DFT results

With DFT-PBEsol, we obtain for Cs2H2SSe [P1] a volume per atom of 30.9 Å3/atom.
Calculations on Ag2Y3La [P4/mmm] with DFT-r2SCAN (remark: doubtful) yield a c-axis Drude plasma frequency of 2.675 eV.
Calculations on La2CaSiN [P4/mmm] with DFT-HSE06 yield an average DOS within approximately ±0.2 eV of the Fermi level of 0.329 states/eV per atom, a Voigt–Reuss–Hill shear modulus of 50.74 GPa, a Young's modulus (Voigt–Reuss–Hill average) of 124.3 GPa, a second-order elastic constant C11 of 164.0 GPa, a second-order elastic constant C12 of 37.40 GPa and a second-order elastic constant C13 of 35.60 GPa.
With MACE-MPA-0+D3(BJ) (machine-learned potential), we obtain for Zn2GeTe4 [I-42m] (-1.5% uniaxial strain along [100]) a lowest q = 0 optical phonon frequency ν_opt (minus sign if imaginary) of 51.25 1/cm.
Calculations on In2N [R-3m] with SCAN+rVV10 yield an average DOS within approximately ±0.2 eV of the Fermi level of 0.236 states/eV per atom.
Calculations on Al5CoSc [P4/mmm] with DFT-PBEsol yield an average DOS within approximately ±0.2 eV of the Fermi level of 0.319 states/eV per atom, a Voigt–Reuss–Hill shear modulus of 76.42 GPa, a Young's modulus (Voigt–Reuss–Hill average) of 185.0 GPa, a second-order elastic constant C11 of 217.2 GPa, a second-order elastic constant C12 of 45.94 GPa and a second-order elastic constant C13 of 54.50 GPa.
Calculations on GaB4N3P2 [Cm] with DFT-r2SCAN yield a lowest q = 0 optical phonon frequency ν_opt (minus sign if imaginary) of -91.39 1/cm.
Calculations on Cd2Mg2SSe3 [P3m1] ((11-20) in-plane biaxial strain of +1%) with DFT-r2SCAN yield an E(ε) − E(0) of 1.251 meV per atom and a half-trace of the in-plane stress tensor (compression negative) of 0.756 GPa.
Calculations on Nb2TaMoC2 [P3m1] with DFT-r2SCAN yield a ρ_0 × λ (∥ c) of 15.61 10⁻¹⁶ Ω m².
With DFT (LDA), we obtain for Ag3LiPd2Y6 [I4mm] a volume per atom of 21.4 Å3/atom.
Calculations on Sc3C2 [P-3m1] with DFT-HSE06 yield an average DOS within approximately ±0.2 eV of the Fermi level of 0.239 states/eV per atom.
Calculations on BaC2N2S2 [C2/c] with DFT-r2SCAN yield an avg. distance from Ba to its 4 NNs of 2.841 angstrom.
With SevenNet-0 (machine-learned potential), we obtain for SnHgCu2Se2Te2 [Fmm2] (+1% [010] uniaxial strain, lateral dimensions fixed) an E(ε) − E(0) of 0.539 meV per atom and an axial stress under uniaxial loading (tensile positive) of 0.596 GPa.
Calculations on Zn4CdMgS6 [Pmm2] with DFT-PBEsol yield a formation energy per atom of -0.89 eV atom⁻¹.
With DFT-r2SCAN, we obtain for HfZr2TiN4 [P-6m2] a volume per atom of 11.3 Å3/atom.
With rev-vdW-DF2, we obtain for cinnabar (HgS) ((0001) in-plane biaxial strain of +3%) an E(ε) − E(0) of 3.933 meV per atom and a half-trace of the in-plane stress tensor (compression negative) of 0.799 GPa.